With HSE06@PBE, we obtain for InPS2Te2 in C2, #5 a calculated lowest direct band-gap energy E_dir of 1.028 eV.